DFT results

Within r2SCAN, tetragonal Ca4Ag2O (space group I4/mmm) is found to have a plasma frequency ωp of 3.08 eV, an RMS Fermi velocity of 5.89 ×10⁵ m/s, a ρ0 × λ of 33.5 ×10⁻¹⁶ Ω m², a lowest Drude plasma frequency of 1.30 eV, a ħω_p (max) of 3.66 eV and a ρ × λ (best axis) of 24.7 ×10⁻¹⁶ Ω m².
tetragonal Rh2Ga3 (space group I4/mmm) was studied in r2SCAN, where its plasma frequency ωp equals 4.05 eV, its RMS Fermi velocity equals 3.80 ×10⁵ m/s, its ρ0 × λ equals 12.1 ×10⁻¹⁶ Ω m², its lowest Drude plasma frequency equals 2.56 eV, its ħω_p (max) equals 4.62 eV and its ρ × λ (best axis) equals 9.21 ×10⁻¹⁶ Ω m².
Within r2SCAN, tetragonal La5Zn4Sn (space group P4/mmm) is found to have a plasma frequency ωp of 3.31 eV, an RMS Fermi velocity of 3.92 ×10⁵ m/s, a ρ0 × λ of 21.2 ×10⁻¹⁶ Ω m², a lowest Drude plasma frequency of 2.60 eV, a ħω_p (max) of 3.61 eV and a ρ × λ (best axis) of 17.9 ×10⁻¹⁶ Ω m².
CaLaRh5As2 (space group P4/mmm) was studied in r2SCAN, where its plasma frequency ωp equals 3.80 eV, its RMS Fermi velocity equals 4.79 ×10⁵ m/s, its ρ0 × λ equals 18.5 ×10⁻¹⁶ Ω m², its lowest Drude plasma frequency equals 3.47 eV, its ħω_p (max) equals 3.96 eV and its ρ × λ (best axis) equals 16.6 ×10⁻¹⁶ Ω m².
Within r2SCAN, orthorhombic Pd2GeSb (space group Pmc21) is found to have a plasma frequency ωp of 5.70 eV, an RMS Fermi velocity of 7.63 ×10⁵ m/s, a ρ0 × λ of 12.2 ×10⁻¹⁶ Ω m², a lowest Drude plasma frequency of 4.85 eV, a ħω_p (max) of 6.42 eV and a ρ × λ (best axis) of 9.66 ×10⁻¹⁶ Ω m².
Within r2SCAN, orthorhombic Cu2PdSi (space group Cmcm) is found to have a plasma frequency ωp of 4.53 eV, an RMS Fermi velocity of 6.14 ×10⁵ m/s, a ρ0 × λ of 15.9 ×10⁻¹⁶ Ω m², a lowest Drude plasma frequency of 4.17 eV, a ħω_p (max) of 4.69 eV and a ρ × λ (best axis) of 14.7 ×10⁻¹⁶ Ω m².
orthorhombic Pd14CuIn (space group Amm2) was studied in r2SCAN, where its plasma frequency ωp equals 4.19 eV, its RMS Fermi velocity equals 3.08 ×10⁵ m/s, its ρ0 × λ equals 10.7 ×10⁻¹⁶ Ω m², its lowest Drude plasma frequency equals 3.31 eV, its ħω_p (max) equals 4.77 eV and its ρ × λ (best axis) equals 8.31 ×10⁻¹⁶ Ω m².
Within r2SCAN, orthorhombic ScIrPtZn (space group Pmmm) is found to have a plasma frequency ωp of 4.10 eV, an RMS Fermi velocity of 7.46 ×10⁵ m/s, a ρ0 × λ of 23.1 ×10⁻¹⁶ Ω m², a lowest Drude plasma frequency of 3.87 eV, a ħω_p (max) of 4.30 eV and a ρ × λ (best axis) of 20.9 ×10⁻¹⁶ Ω m².
orthorhombic NiRh2Ir2 (space group Immm) was studied in r2SCAN, where its plasma frequency ωp equals 6.46 eV, its RMS Fermi velocity equals 4.32 ×10⁵ m/s, its ρ0 × λ equals 5.62 ×10⁻¹⁶ Ω m², its lowest Drude plasma frequency equals 5.31 eV, its ħω_p (max) equals 7.48 eV and its ρ × λ (best axis) equals 4.45 ×10⁻¹⁶ Ω m².
tetragonal Pd2PtSn (space group P4/mmm) was studied in r2SCAN, where its plasma frequency ωp equals 1.91 eV, its RMS Fermi velocity equals 3.38 ×10⁵ m/s, its ρ0 × λ equals 48.9 ×10⁻¹⁶ Ω m², its lowest Drude plasma frequency equals 1.84 eV, its ħω_p (max) equals 2.05 eV and its ρ × λ (best axis) equals 38.7 ×10⁻¹⁶ Ω m².
Within r2SCAN, rhombohedral Y2Mn2Cu15 (space group R-3m) is found to have a plasma frequency ωp of 3.61 eV, an RMS Fermi velocity of 3.83 ×10⁵ m/s, a ρ0 × λ of 15.6 ×10⁻¹⁶ Ω m², a lowest Drude plasma frequency of 3.25 eV, a ħω_p (max) of 3.77 eV and a ρ × λ (best axis) of 14.1 ×10⁻¹⁶ Ω m².
CaCu4Al2 (space group I4/mmm) was studied in r2SCAN, where its plasma frequency ωp equals 5.67 eV, its RMS Fermi velocity equals 7.82 ×10⁵ m/s, its ρ0 × λ equals 12.3 ×10⁻¹⁶ Ω m², its lowest Drude plasma frequency equals 4.99 eV, its ħω_p (max) equals 5.99 eV and its ρ × λ (best axis) equals 11.0 ×10⁻¹⁶ Ω m².
rhombohedral Y2Fe2Co15 (space group R-3m) was studied in r2SCAN, where its plasma frequency ωp equals 3.66 eV, its RMS Fermi velocity equals 3.14 ×10⁵ m/s, its ρ0 × λ equals 17.0 ×10⁻¹⁶ Ω m², its lowest Drude plasma frequency equals 3.60 eV, its ħω_p (max) equals 3.77 eV and its ρ × λ (best axis) equals 16.5 ×10⁻¹⁶ Ω m².
Within r2SCAN+rVV10, Y6BTe5 (space group C2/m) is found to have a plasma frequency ωp of 3.23 eV, an RMS Fermi velocity of 4.78 ×10⁵ m/s, a ρ0 × λ of 23.4 ×10⁻¹⁶ Ω m², a lowest Drude plasma frequency of 3.11 eV, a ħω_p (max) of 3.36 eV and a ρ × λ (best axis) of 20.7 ×10⁻¹⁶ Ω m².
tetragonal Sr2IrAu3Ge4 (space group P-4m2) was studied in r2SCAN, where its plasma frequency ωp equals 4.79 eV, its RMS Fermi velocity equals 6.14 ×10⁵ m/s, its ρ0 × λ equals 14.3 ×10⁻¹⁶ Ω m², its lowest Drude plasma frequency equals 2.90 eV, its ħω_p (max) equals 5.50 eV and its ρ × λ (best axis) equals 10.5 ×10⁻¹⁶ Ω m².
tetragonal FeSb2 (space group I4/mcm) was studied in r2SCAN, where its plasma frequency ωp equals 5.16 eV, its RMS Fermi velocity equals 6.75 ×10⁵ m/s, its ρ0 × λ equals 14.3 ×10⁻¹⁶ Ω m², its lowest Drude plasma frequency equals 4.92 eV, its ħω_p (max) equals 5.61 eV and its ρ × λ (best axis) equals 12.8 ×10⁻¹⁶ Ω m².
Within r2SCAN, tetragonal Mg5Rh4Pd (space group P4/mmm) is found to have a plasma frequency ωp of 5.98 eV, an RMS Fermi velocity of 7.20 ×10⁵ m/s, a ρ0 × λ of 10.2 ×10⁻¹⁶ Ω m², a lowest Drude plasma frequency of 4.96 eV, a ħω_p (max) of 6.42 eV and a ρ × λ (best axis) of 8.57 ×10⁻¹⁶ Ω m².
FeRu2Rh9 (space group P4/mmm) was studied in r2SCAN, where its plasma frequency ωp equals 4.58 eV, its RMS Fermi velocity equals 3.35 ×10⁵ m/s, its ρ0 × λ equals 8.66 ×10⁻¹⁶ Ω m², its lowest Drude plasma frequency equals 3.62 eV, its ħω_p (max) equals 4.99 eV and its ρ × λ (best axis) equals 7.43 ×10⁻¹⁶ Ω m².
cubic Cu4InAl (space group F-43m) was studied in r2SCAN, where its plasma frequency ωp equals 6.24 eV, its RMS Fermi velocity equals 9.31 ×10⁵ m/s and its ρ0 × λ equals 12.4 ×10⁻¹⁶ Ω m².
cubic MnCr2Te4 (space group Fd-3m) was studied in r2SCAN+rVV10, where its plasma frequency ωp equals 0.41 eV, its RMS Fermi velocity equals 1.60 ×10⁵ m/s, its ρ0 × λ equals 514 ×10⁻¹⁶ Ω m² and its degree of transport spin polarisation equals 100 %.
tetragonal Ba4MgAg (space group P4/mmm) was studied in r2SCAN, where its plasma frequency ωp equals 2.41 eV, its RMS Fermi velocity equals 3.56 ×10⁵ m/s, its ρ0 × λ equals 32.0 ×10⁻¹⁶ Ω m², its lowest Drude plasma frequency equals 1.11 eV, its ħω_p (max) equals 2.85 eV and its ρ × λ (best axis) equals 23.1 ×10⁻¹⁶ Ω m².
Sr2Ag3Al4Si (space group P-4m2) was studied in r2SCAN, where its plasma frequency ωp equals 4.78 eV, its RMS Fermi velocity equals 6.68 ×10⁵ m/s, its ρ0 × λ equals 15.2 ×10⁻¹⁶ Ω m², its lowest Drude plasma frequency equals 3.36 eV, its ħω_p (max) equals 5.35 eV and its ρ × λ (best axis) equals 12.3 ×10⁻¹⁶ Ω m².
tetragonal MgNiRuP2 (space group I-4m2) was studied in r2SCAN, where its plasma frequency ωp equals 2.80 eV, its RMS Fermi velocity equals 3.08 ×10⁵ m/s, its ρ0 × λ equals 23.0 ×10⁻¹⁶ Ω m², its lowest Drude plasma frequency equals 2.16 eV, its ħω_p (max) equals 3.07 eV and its ρ × λ (best axis) equals 20.3 ×10⁻¹⁶ Ω m².
Within r2SCAN, hexagonal Y3Ni2IrIn3 (space group P-62m) is found to have a plasma frequency ωp of 3.67 eV, an RMS Fermi velocity of 3.53 ×10⁵ m/s, a ρ0 × λ of 14.7 ×10⁻¹⁶ Ω m², a lowest Drude plasma frequency of 3.47 eV, a ħω_p (max) of 4.05 eV and a ρ × λ (best axis) of 11.0 ×10⁻¹⁶ Ω m².
cubic Mo3Zn2N (space group P4132) was studied in r2SCAN, where its plasma frequency ωp equals 2.27 eV, its RMS Fermi velocity equals 2.17 ×10⁵ m/s and its ρ0 × λ equals 22.4 ×10⁻¹⁶ Ω m².
rhombohedral K8Na3Tl13 (space group R-3m) was studied in r2SCAN, where its plasma frequency ωp equals 0.77 eV, its RMS Fermi velocity equals 2.10 ×10⁵ m/s, its ρ0 × λ equals 232 ×10⁻¹⁶ Ω m², its lowest Drude plasma frequency equals 0.74 eV, its ħω_p (max) equals 0.78 eV and its ρ × λ (best axis) equals 227 ×10⁻¹⁶ Ω m².
Within r2SCAN, CaAu11Al (space group C2/m) is found to have a plasma frequency ωp of 5.09 eV, an RMS Fermi velocity of 8.33 ×10⁵ m/s, a ρ0 × λ of 16.7 ×10⁻¹⁶ Ω m², a lowest Drude plasma frequency of 4.33 eV, a ħω_p (max) of 5.70 eV and a ρ × λ (best axis) of 13.6 ×10⁻¹⁶ Ω m².
Ti4Co5Zn (space group P4/mmm) was studied in r2SCAN, where its plasma frequency ωp equals 3.09 eV, its RMS Fermi velocity equals 3.09 ×10⁵ m/s, its ρ0 × λ equals 17.8 ×10⁻¹⁶ Ω m², its lowest Drude plasma frequency equals 0.61 eV, its ħω_p (max) equals 3.76 eV and its ρ × λ (best axis) equals 12.1 ×10⁻¹⁶ Ω m².
Within r2SCAN, triclinic Ca13Rh2 (space group P-1) is found to have a plasma frequency ωp of 2.67 eV, an RMS Fermi velocity of 3.43 ×10⁵ m/s, a ρ0 × λ of 25.7 ×10⁻¹⁶ Ω m², a lowest Drude plasma frequency of 2.49 eV, a ħω_p (max) of 2.85 eV and a ρ × λ (best axis) of 24.0 ×10⁻¹⁶ Ω m².
Within r2SCAN, monoclinic Au2InBi (space group Pm) is found to have a plasma frequency ωp of 6.83 eV, an RMS Fermi velocity of 10.4 ×10⁵ m/s, a ρ0 × λ of 11.7 ×10⁻¹⁶ Ω m², a lowest Drude plasma frequency of 6.11 eV, a ħω_p (max) of 7.35 eV and a ρ × λ (best axis) of 10.7 ×10⁻¹⁶ Ω m².
tetragonal YB2C2 (space group P4/mbm) was studied in r2SCAN, where its plasma frequency ωp equals 5.20 eV, its RMS Fermi velocity equals 7.59 ×10⁵ m/s, its ρ0 × λ equals 15.0 ×10⁻¹⁶ Ω m², its lowest Drude plasma frequency equals 5.11 eV, its ħω_p (max) equals 5.24 eV and its ρ × λ (best axis) equals 14.1 ×10⁻¹⁶ Ω m².
Within r2SCAN, CuAl2Se3S (space group P1) is found to have a plasma frequency ωp of 0.92 eV, an RMS Fermi velocity of 1.79 ×10⁵ m/s, a ρ0 × λ of 114 ×10⁻¹⁶ Ω m², a lowest Drude plasma frequency of 0.82 eV, a ħω_p (max) of 0.99 eV and a ρ × λ (best axis) of 102 ×10⁻¹⁶ Ω m².